Calculations on the monoclinic β polymorph of Ga2O3 (C2/m) with O-site H doping (site fraction 5.56%, dopant density 3.2×10²¹/cm³) (periodically repeated neutral dopants, site with 3 Ga neighbors (1 tetrahedrally coordinated), r2SCAN lattice constants of the pristine host, site symmetry m, no SOC) with LAK on r2SCAN geometries (remark: not checked against measurements; another form is close in energy, and other methods may prefer it; its carriers are neither clearly free nor bound) yield a VBM shift upon doping, with host-core alignment of -0.097 eV, a valence-band-edge spectral weight after doping of 82 %, a fraction of the valence band edge state on hydrogen of 0.1 %, a dopant-induced CB edge shift (host-core reference) of 0.408 eV, a retained spectral weight at the conduction band minimum (CBM) of 90 % and a CBM weight on H of 3.0 %.
With B3LYP-D4/C-PCM, we obtain for the aqueous cleavage of the Si-H bond of Si(SiH3)3-H (a cluster model of silicon) by HF with H3O⁺ (3 further explicit waters, etchant at 1 mol/L, its parts already together, direct path with no adduct) (remark: this method missed its lab check) a free energy rise between the two structures that determine the ωB97M-V barrier (25 °C) of 128.6 kJ/mol.
With r2SCAN+rVV10, we obtain for an α-In2Se3-type monolayer of Ga2S3 at the transition state of uniform reversal with its dipole like the polar form's (the polar form is taken with its fourfold metal below and sixfold above, in an applied vertical field D/ε0, positive upward, atoms held fixed) (remark: not checked against measurements) a relative energy at -2 V/nm (polar phase at the same field taken as zero) of 108.61 meV per 5-atom cell, a relative energy at -1 V/nm (polar phase at the same field taken as zero) of 100.48 meV per 5-atom cell, a relative energy at -0.4 V/nm (polar phase at the same field taken as zero) of 95.59 meV per 5-atom cell, a relative energy at 0 V/nm (polar phase at the same field taken as zero) of 92.32 meV per 5-atom cell, a relative energy at 0.4 V/nm (polar phase at the same field taken as zero) of 89.05 meV per 5-atom cell and a relative energy at 1 V/nm (polar phase at the same field taken as zero) of 84.13 meV per 5-atom cell.
Calculations on the reaction CHCHCHCHCH* + O* → CHCHCHCHC* + OH* on Ir(111) with harmonic transition-state theory on optB88-vdW//rev-vdW-DF2 (remark: the same calculation in rev-vdW-DF2 missed its lab check on barriers) yield a log10 of the forward rate constant in s⁻¹ at 200 °C, per site at unit coverages of -1.0, a log10 of the forward rate constant in s⁻¹ at 300 °C, per site at unit coverages of 1.5, a log10 of the forward rate constant in s⁻¹ at 400 °C, per site at unit coverages of 3.3 and a log10 of the backward rate constant in site⁻¹ s⁻¹ at 300 °C and unit coverages of 1.7.
Calculations on tetragonal (P42/nmc) Hf0.5Zr0.5O2 with Sn on 6.25% of the cation sites and uncompensated vacancies on 1.56% of the O sites (stress-free, one quasi-random Hf15Zr15Sn2O63 cell) with HSE06 on r2SCAN+rVV10 geometries (remark: not checked against measurements) yield an E_HOMO − E_HOMO(polar Pca2_1 phase), anion-aligned of -0.02 eV and a CBM position referenced to the CBM of the polar Pca21 phase, using anion alignment of 0.31 eV.
Calculations on an O atom (bonded to 3 In and 1 Zn; 3.99 Å from the defect) at interstitial H (charge +1; as a hydroxyl; nearest metals Zn at 2.4 Å, In at 2.5 Å, Ga at 2.6 Å, Ga at 2.9 Å and In at 2.9 Å) in amorphous InGaZnO_x (In/Ga/Zn molar ratio 3/1/2) with r²SCAN (remark: such values missed their lab check; a learned potential made the glass; includes a lasting rearrangement of the glass) yield a NQCC C_Q for ¹⁷O of -1.65 MHz and an asymmetry parameter of the nuclear quadrupole interaction of 0.59.
With ωB97X-D3(BJ), we obtain for the product complex of the gas-phase ligand exchange ReCl5 + Si2H6 → ReHCl4 + SiH3SiH2Cl (triplet) a Si–Cl distance (bond formed in the reaction) of 2.06 Å and a Si-Cl Mayer bond order (bond formed by the reaction) of 1.17.
With rev-vdW-DF2, we obtain for breakdown of CHCHCHCCH already adsorbed on Hf/N-terminated HfN(100) into CHCHCH* and CHC* (remark: not checked against measurements; the program warned about an electronic state) a ΔE_rxn (species adsorbed separately) of 0.44 eV.
With r2SCAN+rVV10, we obtain for La- and Ta-codoped o-Hf0.5Zr0.5O2 (Pca2₁), La at 12.5% and Ta at 12.5% of the cation sublattice (fully relaxed Hf12Zr12La4Ta4O64 supercell, one special quasi-random structure) (remark: the polar phase is strongly distorted) a CN_eff(Ta) of 5.5, a mean bond length at Ta sites of 1.979 Å, a CN_eff(O) of 3.0 and a mean bond length at O sites of 2.119 Å.
Calculations on the gas-phase dissociation WO2Me⁻ → WO2 + CH3⁻ with ωB97M-V//ωB97X-D3(BJ) (remark: not checked against measurements; spin-contaminated) yield a dissociation energy at 0 K of 5.36 eV.
With CCSD(T)//ωB97X-D3(BJ), we obtain for gaseous Mn(OAc) (name: (acetato)manganese) (remark: not checked against measurements) a first vertical ionization energy of 7.34 eV, an adiabatic ionization energy of 7.06 eV, an EA_v of 0.75 eV, an EA (adiabatic) of 0.78 eV and an E(neutral) − E(anion) at the anion's equilibrium geometry of 1.24 eV.
Calculations on the dissociative attachment of a free electron to IrH2F (gas phase, products IrH2⁻ and F) with PBE0-D3(BJ)//ωB97X-D3(BJ) (remark: not checked against measurements; a ground state's spin is unsure) yield a thermochemical threshold at 0 K of 3.12 eV.
With r²SCAN, we obtain for O impurity on an interstitial site at the 35.4° Σ27 (1 -4 1)/(-11 -4 5) asymmetric boundary in bcc W (MLFF-screened site, rank 1 out of 88 counting from the most stable, areal solute concentration 0.78 atoms/nm²) (remark: not checked against measurements) an energy of segregation from the most favorable bulk W site (negative for exothermic segregation) of -3.26 eV.
Calculations on V_Ga in InGaZnO4 (space group P2/m) (no cation disorder, net spin moment 0 μB in charge state -1 and 1 μB in charge state -2, charge state -1 being a metastable configuration) with r²SCAN (remark: one charge is never the lowest (negative U); the same atoms are lower as another defect; a lower electronic state was found; less sure for a partly filled level; from an extrapolated curve; such barriers missed their lab check, and real ones can be far lower) yield a classical barrier to hole trapping by the defect in charge state -2, from configuration-coordinate curves of 0.01 eV.
With PBEsol + Kubo-Greenwood, we obtain for randomly placed Si vacancies in WSi2 (space group I4/mmm) (5.8 per 100 lattice sites, or 9% of the Si sites, atoms at rest, averaged over directions) (remark: not checked against measurements; the host has few or slow carriers, so it may be off severalfold) a ρ_res of 152 micro-ohm cm and a specific residual resistivity of the defects ρ0/c of 26 μΩ cm per % of sites.
With r2SCAN-D4//ωB97X-D3(BJ), we obtain for dissociative ionization of gas-phase TeOF2 by electron impact to give TeOF⁺ + F + 2e⁻ (remark: not checked against measurements) a thermochemical threshold at 0 K of 13.56 eV.
With B2GP-PLYP-D3(BJ)//ωB97X-D3(BJ), we obtain for the gas-phase dissociative electron attachment e⁻ + HNEtMe → C2H5 + NHMe⁻ (parent molecule: ethylmethylamine) (remark: not checked against measurements) a thermochemical threshold at 0 K of 2.99 eV.
With RPBE-D3//r2SCAN+rVV10, we obtain for EtNH2 adsorbed on hydroxylated monoclinic HfO2(-111), with 2.3 terminal OH and 2.3 bridging OH per nm² (coverage 0.76 per nm², intact) (remark: not checked against measurements) an adsorption energy (negative if bound) of -1.44 eV.
With ωB97M-V without VV10//ωB97X-D3(BJ), we obtain for gaseous MnOF2 (name: difluorooxomanganese) a permanent dipole moment of 0.09 D.
Calculations on P on Al's site in alpha-Al2O3 (space group R-3c) (charge +2, no free-carrier scattering, 1e20 defects/cm³) with HSE06 (partly with r2SCAN force constants) + T-matrix and Boltzmann transport (remark: the same calculation in r2SCAN missed its lab check on dopants that give free carriers) yield a mode-averaged phonon scattering rate at 2 THz due solely to defect-induced mass disorder of 0.0016 ns⁻¹, a mode-averaged phonon scattering rate at 3 THz due solely to defect-induced mass disorder of 0.0091 ns⁻¹, a mode-averaged phonon scattering rate at 4 THz due solely to defect-induced mass disorder of 0.033 ns⁻¹, a mode-averaged phonon scattering rate at 6 THz due solely to defect-induced mass disorder of 0.30 ns⁻¹, a mode-averaged phonon scattering rate at 8 THz due solely to defect-induced mass disorder of 1.8 ns⁻¹ and a mode-averaged phonon scattering rate at 12 THz due solely to defect-induced mass disorder of 2.4 ns⁻¹.
Calculations on V_O in a-Ga-Zn-O (Ga:Zn = 1:2) with DD-PBE0 (remark: a learned potential made the glass; not checked against measurements) yield a spread (1σ) of the +2/0 defect transition level over sites of 0.26 eV, a std. dev. of ε(+2/0) across sites, each charge state taken after any hop to lower energy of 0.23 eV and a standard deviation among sites of the +2/0 charge transition level, both charge states confined to one site of 0.24 eV.
With r2SCAN ΔSCF on r2SCAN+rVV10 geometries, we obtain for a Hf atom (bonded to 4 Br, and to O of the surface) of intact adsorbed HfBr4 on dried a-SiO2 slab with a free OH coverage of 1.4 nm⁻² and strained Si exposed at the surface (at a coverage of 0.69/nm²) (remark: not checked against measurements; one small patch, and a learned potential made the glass; the surface is metastable, as it has a lower form; at best metastable, as a reacted form is lower; less sure for a transition metal in a compound) a Hf 4f7/2 chemical shift referenced to the hafnium atom bonded to 4 Br in the free HfBr4 molecule of -0.67 eV, an initial-state Hf 4f7/2 chemical shift referenced to Hf bonded to 4 Br atoms in the free HfBr4 molecule of 0.00 eV and a final-state contribution to the Hf 4f7/2 core-level shift relative to Hf bonded to 4 Br in gas-phase HfBr4 of -0.67 eV.
With transition-state theory with Eckart tunneling on PW6B95-D3(BJ)//ωB97X-D3(BJ), we obtain for the gas-phase reaction between SiH2Cl2 and CH3 yielding SiHCl2 and CH4 by abstraction a log10(k∞/cm³ molecule⁻¹ s⁻¹) at 100 °C of -14.4, a log10(k∞/cm³ molecule⁻¹ s⁻¹) at 200 °C of -14.0, a log10(k∞/cm³ molecule⁻¹ s⁻¹) at 300 °C of -13.7 and a log10(k∞/cm³ molecule⁻¹ s⁻¹) at 400 °C of -13.4.
Calculations on a pair of neutral Mg and W atoms in vacuum (lowest electronic state found, interaction energy divided by the bare nuclear Coulomb repulsion) with scalar-relativistic r2SCAN (remark: not checked against measurements; lacks spin-orbit coupling, which matters here) yield a screening function χ at an internuclear separation of 2.6 Å of -0.000145.